| Formula | Space group | System | Theory | Net spin on the atom (in its Voronoi cell) [electrons] |
|---|---|---|---|---|
| monoclinic hafnium oxide | No. 14 | (S_O–W_Hf) defect complex, charge 0, spin 1, on the O site with 3 Hf at a mean 2.08 Å, about C1 symmetry, nucleus: Hf with 6 O at 2.03 to 2.25 Å and 1 S at 2.53 Å, 3.49 Å from the atom with the most spin | DD-PBE0 on HSE06 geometries | 0.011 |